First-principles data

crystal	symmetry	system	functional	remark	result
the reaction MoO2F2* + B* → MoO2F* + BF* on Mo(110) precovered with 23.2 B per nm²	-	1.12 nm² cell	harmonic transition-state theory on r2SCAN+rVV10//rev-vdW-DF2	the same calculation in rev-vdW-DF2 missed its lab check on clean surfaces' barriers; may be too fast, as any rise to the separated fragments isn't counted	log10(k<sub>f</sub>/s⁻¹) at 200 °C, per site at unit coverages 0.2; log10(k<sub>f</sub>/s⁻¹) at 300 °C, per site at unit coverages 2.4; log10(k<sub>f</sub>/s⁻¹) at 400 °C, per site at unit coverages 3.9
bare Al(111)	-	ordered monolayer of the thiol C12H10S (R-SH → RS* + ½ H2, R = biphenyl-4-yl), 4.84 molecules per nm², 2 per cell	r2SCAN+rVV10 on rev-vdW-DF2 geometries	this kind of calculation missed its lab check; such changes were mostly too negative; a thicker slab binds a little more weakly	WF shift vs. uncoated substrate -0.83 eV
(La, P) co-doped monoclinic Hf<sub>0.5</sub>Zr<sub>0.5</sub>O<sub>2</sub> (P21/c) with 3.12% La and 3.12% P on the cation sites	-	unstressed, disorder represented by a single Hf<sub>15</sub>Zr<sub>15</sub>LaPO<sub>64</sub> quasirandom cell	HSE06 on r2SCAN+rVV10 geometries	not checked against measurements	offset of the highest occupied level from that of the polar Pca2_1 phase, aligned at the anions -0.03 eV; anion-aligned conduction band edge, with the polar Pca21 phase's conduction band edge as zero -0.04 eV
SiGe (space group F-43m) doped with 7.3×10²⁰ cm⁻³ Mg occupying 3.12% of the Ge sublattice	-	ordered alloy supercell, periodic charge-neutral doping, pristine r2SCAN lattice constants, SOC not included	LAK on r2SCAN geometries	not checked against measurements; its carriers are neither clearly free nor bound; the valence band edge is ill-defined	doping-induced shift of the lowest level of the split valence band edge (minority spin) -0.454 eV; VBM spectral weight in the lowest of its split levels (minority spin) 34 %; change in energy with doping of the next-to-lowest level split from the top of the valence band, for minority spin 0.405 eV; 2nd-lowest E<sub>v</sub> sublevel spectral weight (minority spin) 63 %
diffusion of the Al vacancy along the coincidence interface of Al-terminated θ-CuAl2(001) with N-terminated WC-type TaN(0001)	-	lattices matched 3:15 by surface cells, in-plane rotation 15°, TaN lattice strained to fit by 0.1% and -3.7%	RPBE	the same calculation in r2SCAN missed its lab check; an idealized interface	ΔE<sub>m</sub> ([010]) 1.28 eV; ΔE<sub>m</sub> ([-100]) 1.28 eV; lowest activation energy for migration along the boundary minus that in the bulk 0.77 eV; migration barrier in the easiest direction minus the bulk's, plus the segregation energy -0.34 eV
(110) surface of diamond covered with hydrogen except at the reaction site	-	reaction H(g) + F* → HF(g) (abstraction by a radical) at a surface C atom, H adsorbed on a neighbouring C atom, 1.07 nm² slab cell	HSE06-D3(BJ)//r2SCAN+rVV10	not checked against measurements	adsorption energy before reaction (negative if bound) -0.03 eV; reaction energy ΔE, separated reactants → separated products -1.19 eV; reaction energy excluding product desorption (separated reactants to adsorbed products) -1.21 eV; energy needed to release the adsorbed product into the gas phase 0.02 eV
C2 adsorbed on the mixed aluminum/iridium-terminated (110) face of IrAl already carrying 15.6 aluminum adatoms per square nanometer	-	slab area 1.02 × 10⁻¹⁴ cm² per cell	RPBE//rev-vdW-DF2	the same calculation in rev-vdW-DF2 missed its lab check on clean surfaces; the surface itself rearranges	energy of formation from CH<sub>4</sub>(g) and H<sub>2</sub>(g) 4.75 eV; ΔE<sub>ads</sub> relative to the clean surface (positive = weaker adsorption) 0.61 eV
clean Si0.25Ge0.75(001)-2×1	-	gain peak (mostly the scissor of BH2 bonded to Si) in the infrared difference spectrum (after less before, reacting groups only, field normal to the surface, 20 cm-1 line width) of the step BH3(g) → BH2* + H* (at the two atoms of one dimer (bare Si and bare Si)), 2.5 nm² cell	r2SCAN+rVV10	the product may have lower forms	harmonic vibrational wavenumber ν̃ 1099 cm-1
amorphous In-Ga-Zn-O (In:Ga:Zn = 3:2:1)	-	Ga atom (bonded to 4 O; 3.95 Å from the defect) at interstitial H (charge -1; as a hydroxyl; nearest metals Ga at 2.4 Å, In at 2.8 Å, Zn at 2.9 Å, Zn at 3.0 Å and Ga at 3.6 Å)	HSE06 on r2SCAN geometries	such values missed their lab check; a learned potential made the glass; it may ionize in a larger cell; metals trap two of the electrons, and in HSE06 such forms are almost never as stable as charge +1; includes a lasting rearrangement of the glass	⁷¹Ga quadrupole coupling constant (C_Q) 9.6 MHz
HF + Si(OH)<sub>3</sub>(CF<sub>3</sub>) reaction yielding CHF<sub>3</sub> + SiF(OH)<sub>3</sub> in water	-	1 mol dm⁻³ in pure water, undissociated forms, no explicit solvent	PBE0-D3(BJ)/SMD//B3LYP-D4	checked against only a few measurements; the continuum hydrates HF too weakly	G(products) − G(reactants) at 25 °C -167.1 kJ/mol
bare CuO(111)	-	reaction Cu(Me2amd)2* + 2 H* (on O) → Cu vacancy holding 2 H + Cu(Me2amd)2(g) (Me2amd = N,N'-dimethylacetamidinate) at a top Cu atom (originally bonded to 3 O), 1.39 nm² cell	HSE06-D3(BJ)//r2SCAN+rVV10	not checked against measurements; a state may be metastable; another spin state is close in energy; crowded by its periodic images; r2SCAN+rVV10 distorts this crystal's cell	etch product desorption energy 3.25 eV
V_In with 2 added H near the a-HfO<sub>2</sub>/a-In<sub>2</sub>O<sub>3</sub> interface	-	d<sub>int</sub> = 0.8 Å (in a-In<sub>2</sub>O<sub>3</sub>, from interface #1)	HSE06	one site in one model	total spin magnetization in charge state +1 0.00 Bohr magnetons
NH<sub>2</sub> on 1 ML OH-capped Si(111) (one OH atop each top Si)	-	non-dissociative adsorption, θ = 0.87 nm⁻²	rev-vdW-DF2//r2SCAN+rVV10	not checked against measurements; an idealized termination	binding energy to the surface (negative if bound) -2.00 eV
GaF<sub>3</sub>(01-12) slab at its fivefold-coordinated site	-	reaction Ga* + 3 F* + 2 H2(g) → Ga vacancy + GaH2F(g) + 2 HF(g) at a top Ga atom (originally bonded to 5 F), periodic surface cell, 2.01 nm² in area	HSE06-D3(BJ)//r2SCAN+rVV10	r2SCAN+rVV10 missed its lab check on which materials etch	net reaction energy per atom removed 5.00 eV
V_O near the SiO<sub>2</sub>/4H-SiC interface, polar (0001) and (000-1) faces	-	5.6 Å into the amorphous SiO2 from interface 2, the C face, (000-1), of 4H-SiC against SiO2, total charge 0, reaction: Si-Si + a free H atom → Si• + H-Si, or a bridge of H	RPBE	one path at one site in one model; not checked against measurements	energy of the initial state relative to the neutral site alone and an isolated H atom 0.13 eV; E<sub>TS</sub> relative to the isolated neutral site and a free H atom 0.37 eV; final-state energy referenced to the neutral site and a free hydrogen atom -0.68 eV
bare MgO(100) surface	-	C atom (bonded to O and Co; one of 2 alike) of intact adsorbed CoCp(CO)2, 0.71 nm⁻² coverage	r2SCAN ΔSCF on r2SCAN+rVV10 geometries	not checked against measurements	initial-state part of the C 1s shift (relative to C bonded to O and Co in gaseous CoCp(CO)2) 0.70 eV
the aqueous half-reaction [Cu(H2PO2)(H2O)5]⁺ + e⁻ ⇌ [Cu(H2PO2)(H2O)2] + 3 H2O	-	ligand, in any protonation state: hypophosphite	ωB97M-V/SMD//B3LYP-D4 with 12 explicit outer waters	the method's mean absolute error on like measurements is 0.19 V	standard reduction potential E° versus the standard hydrogen electrode 0.15 V
reaction Rh(MeCp)(chd)* → Rh(cyclo[CH2CHCHCHCHCH])(MeCp)* + H* on Rh(111) precovered with 1.3 (MeCp) per nm²	-	1.57 nm² cell, chd: 1,3-cyclohexadiene	harmonic transition-state theory on rev-vdW-DF2	this method missed its lab check on clean surfaces' barriers; any barrier to entering the layer is left out; may be too fast, as any rise to the separated fragments isn't counted	log10(reaction probability per collision from the gas) at 300 °C, site blocking by the layer ignored -0.4
α-aluminium oxide	R-3c	pair made of carbon incorporated on the aluminum sublattice and silicon incorporated on the aluminum sublattice, ground-state structure at each charge state q	r2SCAN	the supercell may bias an open shell's anisotropy; not checked against measurements	∂E^f/∂ε<sub>biax</sub>, (001) plane, tensile ε > 0, q = +1, E<sub>F</sub> = VBM 344 meV/%; dE_f/dε (uniaxial stress ∥ [100], tensile ε > 0, q = +1, E<sub>F</sub> = E<sub>VBM</sub>) 121 meV/%
GaInAs<sub>2</sub>	-	As knock-on, CuAu-ordered zinc blende, struck atom bonded to 2 Ga and 2 In, 144-atom supercell at 0 K, kick about 3° off [1-11] and 5° off the nearest bond, aimed 0.2 Å wide of the Ga atom 2.5 Å ahead, single trajectory following a 9.95 eV recoil	r2SCAN	not checked against measurements	maximum potential energy along the trajectory relative to the perfect crystal 7.93 eV
TaN	P-6m2	Sb migration by the vacancy mechanism, on Ta's site, paired with a vacancy of Ta	RPBE on r2SCAN geometries	the same calculation in r2SCAN missed its lab check	Q at fixed vacancy concentration 3.08 eV
Si-O bond cleavage of Si(OH)<sub>3</sub>-OB(OH)<sub>2</sub> (borosilicate glass cluster) by two HF in aqueous solution	-	explicit solvation by 3 extra waters, 1 molar etchant in preassociated form, associative channel	ωB97M-V/C-PCM//B3LYP-D4	this method missed its lab check; the change with temperature is unreliable	log10(k<sub>Eyring</sub>/s⁻¹) per bond at 80 °C with 1 mol/L pre-associated etchant 1.1
ZrN	Fm-3m	in shear on (111) along [1-10], other stresses relaxed	r2SCAN	-	linear-elastic shear modulus 172 GPa
monoclinic hafnium dioxide	-	pair made of lutetium incorporated on the hafnium sublattice and tungsten incorporated on the hafnium sublattice, ground-state structure at each charge state q	DD-r2SCAN	the supercell may bias an open shell's anisotropy; not checked against measurements	lowest principal value of the force dipole tensor at defect charge q = 0 (positive when it dilates the crystal) -0.3 eV; intermediate eigenvalue of the elastic dipole tensor in charge state 0 (positive for lattice expansion) 0.4 eV; highest principal component of the elastic dipole tensor, P<sub>max</sub> (charge state 0, positive for expansion of the host) 0.9 eV
gaseous ZnMe2(PMe3)	-	name: dimethyl(trimethylphosphine)zinc	binary-encounter-Bethe (BEB) theory on G0W0 levels//ωB97X-D3(BJ)	not checked against measurements	electron energy at the peak of the ionisation cross section 75 eV
a-GaZnO (Ga:Zn = 2:1)	-	O atom (bonded to 1 Ga and 3 Zn; 3.17 Å from the defect) at interstitial H (charge -1; as a hydroxyl; nearest metals Zn at 2.3 Å, Ga at 2.5 Å, Ga at 3.1 Å, Zn at 3.4 Å and Ga at 3.4 Å)	LAK on r2SCAN geometries	such values missed their lab check; a learned potential made the glass; metals trap two of the electrons	¹⁷O C_Q 2.35 MHz
Zr(CH3C(CH2)CH3)I3 adsorbed on Al-terminated D023-ZrAl3(110)	-	-	rev-vdW-DF2	-	longest C-C bond length in the adsorbate 1.54 Å; longest Zr-I bond length in the adsorbate 2.97 Å
a shorted capacitor of wurtzite Al0.86B0.14N (0001) between Rh(111) electrodes	-	8 cation planes thick, ordered alloy with zigzag chains of the rarer cation, fcc Rh strained to fit the film, abrupt single-domain model, planes counted from the interface that the polarization points away from	r2SCAN+rVV10	not checked against measurements	local density of states at the Fermi energy in cation plane 7 0.0051 per eV per cation; local density of states at the Fermi energy in cation plane 8 0.017 per eV per cation
the product complex of the gas-phase protolysis MoCp2Cl2 + HI → MoCp2ClI + HCl	-	singlet	r2SCAN-D4//ωB97X-D3(BJ)	not checked against measurements	relative enthalpy at 298 K (vs. separated reactants) -52.4 kJ/mol
diamond-cubic Ge	Fd-3m	Bi on Ge's site next to S on Ge's site, in its lowest form at each charge	DD-r2SCAN	-	relaxation volume for q = -1, E<sub>F</sub> at the VBM 16.3 Å3; relaxation volume in charge state -1 with the Fermi level at the conduction band minimum 8.6 Å3; minimum dE_f/dε over defect orientations for biaxial tensile strain in the (001) plane, q = -1, E<sub>F</sub> at the VBM -149 meV/%; maximum dE_f/dε over defect orientations for biaxial tensile strain in the (001) plane, q = -1, E<sub>F</sub> at the VBM 4 meV/%; dE_f/dε for uniaxial stress ∥ [110] (ε > 0 in tension, q = -1, E<sub>F</sub> = E<sub>VBM</sub>, min. over orientations) -92 meV/%; max. dE_f/dε over orientations (uniaxial stress ∥ [110], tensile ε > 0, q = -1, E<sub>F</sub> = E<sub>VBM</sub>) 21 meV/%
HfC	Fm-3m	Sc on Hf's site	r2SCAN	not checked against measurements	defect formation energy of dissolved Sc, chemical potentials fixed by bulk Sc and bulk Hf 1.04 eV
polar orthorhombic (Pca21) HfO2 with Al on 6.25% of the cation sites and Nb on 6.25% of the cation sites	-	clamped to the polar phase's (001) plane at 0% biaxial strain, in its own lowest orientation, one quasi-random Hf28Al2Nb2O64 cell	r2SCAN+rVV10	-	effective CN of O 3.3; average bond length of O 2.105 Å